DFT results

r²SCAN predicts that an H-decorated regular Ge-Ge bond near the GeO<sub>2</sub>/Ge(001) interface (1.1 Å from interface 1 on the Ge side) (remark: one site in one model; the passivant doesn't stay bonded at the defect; the defect moves or rebonds away from this site; includes a wider rearrangement of the stack; not checked against measurements) has a binding energy (positive if bound) relative to a free H atom (charge 0 before and after) of 2.06 eV, a binding energy (positive if bound) relative to a free H atom (Fermi level at mid-gap of Ge) of 2.32 eV and a binding energy (positive if bound) relative to a free H atom (Fermi level at the CBM of Ge) of 2.45 eV.
r²SCAN predicts that F on N's site with added H near the interface of Si3N4 on the polar faces of GaN (d = 1.2 Å into GaN, interface 1: Ga-polar GaN(0001)/Si<sub>3</sub>N<sub>4</sub>) (remark: one site in one model; its depth differs with its charge; not checked against measurements) has a binding energy (positive if bound) relative to a free H atom (charge +2 before and after) of 1.70 eV, a binding energy (positive if bound) relative to a free H atom (Fermi level at the VBM of GaN) of 3.45 eV and a binding energy (positive if bound) relative to a free H atom (Fermi level at mid-gap of GaN) of 2.27 eV.
HSE06 predicts that N on O's site with added H near the interface of amorphous Al2O3 on amorphous InGaZnO4 (2.7 Å into the amorphous Al2O3 from interface 1) (remark: one site in one model; includes a wider rearrangement of the stack; not checked against measurements) has a binding energy (positive if bound) relative to a free H atom (charge +1 before and after) of 3.45 eV, a binding energy (positive if bound) relative to a free H atom (charge 0 before and after) of 4.40 eV and a binding energy (positive if bound) relative to a free H atom (Fermi level at the CBM of amorphous InGaZnO4) of 3.08 eV.
HISS gives Mg on Ga's site with added H near the interface of Al2O3 on GaN(0001) (d = 0.6 Å into GaN, interface 1: Ga-polar GaN(0001)/Al<sub>2</sub>O<sub>3</sub>) (remark: one site in one model; not checked against measurements) a binding energy (positive if bound) relative to a free H atom (charge 0 before and after) of 4.59 eV, a binding energy (positive if bound) relative to a free H atom (Fermi level at the VBM of GaN) of 3.85 eV, a binding energy (positive if bound) relative to a free H atom (Fermi level at mid-gap of GaN) of 2.92 eV and a binding energy (positive if bound) relative to a free H atom (Fermi level at the CBM of GaN) of 0.89 eV.
HISS gives an O vacancy with added H near the interface of amorphous Al2O3 on amorphous SiO2 (2.6 Å into the amorphous Al2O3 from interface 1) (remark: one site in one model; not checked against measurements) a binding energy (positive if bound) relative to a free H atom (charge +1 before and after) of 3.74 eV.
HISS predicts that V_O + H near the SiO<sub>2</sub>/Si(001) interface (0.3 Å from interface 1 on the Si side) (remark: one site in one model; not checked against measurements) has a binding energy (positive if bound) relative to a free H atom (charge +1 before and after) of 4.85 eV, a binding energy (positive if bound) relative to a free H atom (Fermi level at the VBM of Si) of 2.10 eV, a binding energy (positive if bound) relative to a free H atom (Fermi level at mid-gap of Si) of 1.40 eV and a binding energy (positive if bound) relative to a free H atom (Fermi level at the CBM of Si) of 1.28 eV.
r²SCAN gives N on O's site with added H near the interface of amorphous SiO<sub>2</sub> on amorphous InGaZnO<sub>4</sub> (model 2) (distance from interface 1 into the amorphous InGaZnO<sub>4</sub>: 6.4 Å) (remark: one site in one model; includes a wider rearrangement of the stack; an unsure charge correction; its depth differs with its charge; not checked against measurements) a binding energy (positive if bound) relative to a free H atom (charge +5 before and after) of 4.38 eV and a binding energy (positive if bound) relative to a free H atom (Fermi level at the VBM of amorphous InGaZnO4) of 4.38 eV.
r²SCAN predicts that nitrogen on the oxygen site with added hydrogen near the interface of a-Al<sub>2</sub>O<sub>3</sub> on a-InGaZn<sub>4</sub>O<sub>7</sub> (distance from interface 1 into the amorphous InGaZn<sub>4</sub>O<sub>7</sub>: 6.4 Å) (remark: one site in one model; a nearby site is lower; a lower state of another sort isn't counted; includes a wider rearrangement of the stack; an unsure charge correction; not checked against measurements) has a binding energy (positive if bound) relative to a free H atom (Fermi level at the VBM of amorphous InGaZn4O7) of 4.07 eV.
HSE06 predicts that C on Si's site with added H near the interface of nitrided SiO2 on 4H-SiC(11-20) (6.8 Å into the 4H-SiC from interface 1) (remark: one site in one model; the passivant doesn't stay bonded at the defect; not checked against measurements) has a binding energy (positive if bound) relative to a free H atom (charge 0 before and after) of 1.50 eV, a binding energy (positive if bound) relative to a free H atom (Fermi level at the VBM of 4H-SiC) of 2.99 eV and a binding energy (positive if bound) relative to a free H atom (Fermi level at mid-gap of 4H-SiC) of 1.50 eV.
HISS gives a Ga dangling bond (backed by three N) after H addition, near the interface of Si<sub>3</sub>N<sub>4</sub> on the polar faces of Al<sub>0.25</sub>Ga<sub>0.75</sub>N (Al<sub>0.25</sub>Ga<sub>0.75</sub>N side of interface 1 with Si<sub>3</sub>N<sub>4</sub> (Al<sub>0.25</sub>Ga<sub>0.75</sub>N(0001), metal polarity), distance 0.6 Å) (remark: one site in one model; the defect moves or rebonds away from this site; a lower structure may be missing; not checked against measurements) a binding energy (positive if bound) relative to a free H atom (Fermi level at the CBM of Al0.25Ga0.75N) of 1.89 eV.
HISS gives (V_O + H) near the interface of β-Ga<sub>2</sub>O<sub>3</sub>(-201) with overlying amorphous SiO<sub>2</sub> (1.0 Å into β-Ga<sub>2</sub>O<sub>3</sub> from interface 1) (remark: one site in one model; the passivant doesn't stay bonded at the defect; its depth differs with its charge; not checked against measurements) a binding energy (positive if bound) relative to a free H atom (charge +2 before and after) of 0.88 eV.
HSE06 predicts that V_As + H near the Al<sub>2</sub>O<sub>3</sub>/In<sub>0.5</sub>Ga<sub>0.5</sub>As(001) interface with cation termination (interface 1 (cation-terminated upper (001) face of In<sub>0.5</sub>Ga<sub>0.5</sub>As under Al<sub>2</sub>O<sub>3</sub>), 4.9 Å into In<sub>0.5</sub>Ga<sub>0.5</sub>As) (remark: one site in one model; includes a wider rearrangement of the stack; not checked against measurements) has a binding energy (positive if bound) relative to a free H atom (charge +1 before and after) of 2.07 eV, a binding energy (positive if bound) relative to a free H atom (charge 0 before and after) of 2.86 eV, a binding energy (positive if bound) relative to a free H atom (Fermi level at the VBM of In0.5Ga0.5As) of 2.61 eV, a binding energy (positive if bound) relative to a free H atom (Fermi level at mid-gap of In0.5Ga0.5As) of 2.35 eV and a binding energy (positive if bound) relative to a free H atom (Fermi level at the CBM of In0.5Ga0.5As) of 2.54 eV.